Calculated properties

compound; symmetry; case; method; remark; result
Mg/O co-substituted wurtzite Al₀.₆₇Sc₀.₃₃N (4.17% of cation sites Mg, 4.17% of anion sites O); -; σ = 0, single SQS configuration, Al₃₀Sc₁₆Mg₂N₄₆O₂; DFT (PBEsol); the same calculation in r2SCAN+rVV10 missed its lab check; "high-frequency dielectric constant perpendicular to the c axis 5.34; high-frequency dielectric constant parallel to the c axis 5.66"
the gas-phase dissociative ionization e⁻ + InOI → InO + I⁺ + 2 e⁻; -; -; ωB97M-V//ωB97X-D3(BJ); not checked against measurements; thermochemical threshold at 0 K 12.31 eV
ionizing electron–Ni(CO)₃(N₂) collision in the gas phase that yields the Ni(CO)₃ cation, a neutral N₂ fragment and 2 free electrons; -; -; r²SCAN-D4//ωB97X-D3(BJ); "not checked against measurements; the double hybrid and the other functionals disagree"; thermochemical threshold at 0 K 9.13 eV
TiO₂:Al (rutile, 2 Al_Ti + 1 V_O in 8 f.u.); -; Cm configuration, lowest in energy of those found, (110) film with in-plane lattice 50% of the way from unstrained to IrO₂-matched, axes in the ideal rutile setting, b ≥ a; DFT-LDA; "not checked against measurements; undoped rutile TiO2 comes out much too soft; includes local shifts around the defects"; "mean polar off-centring of titanium along the a axis 0.032 Å; avg. Ti polar shift ∥ b 0.032 Å; mean Ti polar displacement along the c axis 0.078 Å; ionic polarisation (point-charge model, formal valences) 14.3 μC/cm2"
ordered Ge₀.₂₅Si₀.₇₅; P4̄m2, tetragonal; Cr_Si, ordered alloy, host site 2g (neighbors: 2 × Si, 2 × Ge, ⟨d⟩ = 2.38 Å); HSE06 hybrid DFT; this method missed its lab check on levels; "no-phonon line energy for hole trapping by the defect in charge state -1 0.74 eV; lattice relaxation energy for hole capture by the -1 charge state 0.15 eV; average phonon energy for hole capture in charge state -1 27 meV; Huang–Rhys factor S (lower bound, hole capture, q = -1) 5.7; crossing-point barrier for nonradiative multiphonon hole capture by the center in charge state -1 0.57 eV; vertical emission energy for radiative hole capture by the -1 state 0.59 eV"
the reaction Mo((CH3)3CN)(N(CH3)2)* → Mo((CH3)3CN)* + N(CH3)2* on Si-terminated Mo3Si(110); -; -; harmonic transition-state theory on rev-vdW-DF2; this method missed its lab check on barriers; "decadic logarithm of the forward rate coefficient in s⁻¹ at 200 °C 2.3; decadic logarithm of the forward rate coefficient in s⁻¹ at 300 °C 4.1; decadic logarithm of the forward rate coefficient in s⁻¹ at 400 °C 5.4; log10 of the reverse rate constant in s⁻¹ at 300 °C, per site at unit coverages 7.1"
O-site F dopant in low-density a-InGaZnO₄ (5.53 g/cc); -; site: O, original bonds: O–Ga 1.81 Å, O–Ga 1.90 Å, O–In 2.14 Å; DD-PBE0; "a learned potential made the glass; not checked against measurements; one site in one model; includes a lasting rearrangement of the glass"; trap depth E_c − E_t (−1/+1) -0.39 eV
4H-silicon carbide; -; Si_C–Hᵢ pair, 4H polytype, charge 0, spin 1/2, on the hexagonal site of C, about Cs symmetry, nucleus: H with 2 Si at 1.66 to 1.84 Å, part of the defect and with the most spin; HSE06 hybrid DFT; this charge is never the stable one; "weakest principal component of the ¹H hyperfine interaction 491 MHz; ¹H A-tensor principal component of second-largest magnitude 492 MHz; ¹H principal hyperfine coupling constant (largest in magnitude) 500 MHz"
α-beryllium oxide; -; interstitial F (Fᵢ) diffusion, path: the lowest for long-range travel within one plane, charge -1; r2SCAN meta-GGA; "a rival form or path lies close; not checked against measurements"; "activation energy for migration under hydrostatic strain, volume change -1.5% 0.561 eV; activation energy for migration under hydrostatic strain, volume change +1.5% 0.490 eV; migration barrier E_m (ε_biaxial = -2%, (001) plane) 0.346 eV; migration barrier E_m (ε_biaxial = +2%, (001) plane) 0.671 eV; E_m under [100] uniaxial stress at -1% strain (most favourable orientation) 0.489 eV; E_m under [100] uniaxial stress at +1% strain (most favourable orientation) 0.553 eV"
methylated amorphous SiO₂ with 2.8 × 10¹⁴ Si-CH₃/cm² and 1.4 × 10¹⁴ OH/cm² (SiOCH model); -; reaction O-H* + Si(OH)(OtBu)3 → O-Si(OtBu)3* + H2O (Si(OH)(OtBu)3 = tris(tert-butoxy)(hydroxy)silane), 10 Pa gas pressure, 1.45 nm² cell; transition-state theory on HSE06-D3(BJ)//r²SCAN+rVV10; "r2SCAN+rVV10 missed its lab check on sticking probabilities; one patch of a glass that a learned potential made; the slab may have a lower form; with estimated vibrations"; "log10 of the net rate per site in s⁻¹ at 150 °C, ignoring competing reactions -11.1; log10 of the net rate per site in s⁻¹ at 250 °C, ignoring competing reactions -9.8; log10 of the net rate per site in s⁻¹ at 350 °C, ignoring competing reactions -8.9; log10 of the net rate per site in s⁻¹ at 450 °C, ignoring competing reactions -8.2"
aqueous cleavage of the Si-N bond of SiF2-NH in the ring SiF2NH(SiH2NH)2 (a cluster model of silicon nitride) by HF with H3O⁺; -; with 3 extra water molecules treated explicitly, 1 mol L⁻¹ preassembled etchant, via an associative pathway; r²SCAN-D4/SMD//B3LYP-D4; "this method missed its lab check; the change with temperature is unreliable; rough, as its top isn't a saddle; ωB97M-V's Si-N barriers are far below those from measured etch rates"; lg(k/s⁻¹) per bond from Eyring theory at 80 °C and c(preassociated etchant) = 1 mol/L 6.9
sphalerite-structure GaN:(Zn,Zr) with 25 at.% Zn and 25 at.% Zr relative to all cations; -; σ = 0, single SQS configuration, Ga₂₄Zn₁₂Zr₁₂N₄₈; DFT (PBEsol); the same calculation in HSE06 missed its lab check; calculated energy band gap (counting any defect levels) 1.30 eV
diamond cubic silicon; -; Au_Si–Fᵢ pair, charge -1, spin 1/2, about Cs symmetry, nucleus: Si with 4 Si at 2.36 Å, 3.8 Å from the atom with the most spin, mean of 2 alike; PBEsol on HSE06 geometries; "a mean over unlike nuclei or directions; sensitive to the k-mesh; rough, as it's sensitive to the k-mesh; the isotropic part lacks core polarization"; "²⁹Si isotropic hyperfine coupling constant -11.4 MHz; ²⁹Si anisotropic hyperfine parameter b (with A∥ = a + 2b) -1.84 MHz"
HfSiO4; I41/amd; vacancy of Hf, charge +2, spin 1, about C2 symmetry, nucleus: Si with 4 O at 1.62 to 1.63 Å, 3.38 Å from the atom with the most spin; DD-PBE0 on HSE06 geometries; "the state is in doubt; the isotropic part lacks core polarization"; "²⁹Si isotropic hyperfine coupling constant 1.60 MHz; ²⁹Si anisotropic hyperfine parameter b (with A∥ = a + 2b) -0.30 MHz"
clean (0001) surface of cobalt; -; "reaction [C2H3O2]* + Ru(tmm)(CO)3 → [C2H3O2]Ru(tmm)(CO)2* + CO (Ru(tmm)(CO)3 = tricarbonyl(trimethylenemethane)ruthenium) at a full inhibitor layer of acetic acid (bound by AcOH → C2H3O2* + ½ H2; 6.8 per nm²), 10 Pa gas pressure, 1.47 nm² cell"; transition-state theory on optB88-vdW//r²SCAN+rVV10; "not checked against measurements; the separated products may be too high; with estimated vibrations"; "−k_B d ln k_des/d(1/T) of the gaseous product at 250 °C 0.28 eV; log10 k in s⁻¹ for the product desorption step at 250 °C 11.9"
gas-phase reaction WBr3 → WBr2 + Br; -; -; CCSD(T)//PBE0-D3(BJ); a ground state's spin is unsure; reaction enthalpy for bond cleavage at 298 K 361.2 kJ/mol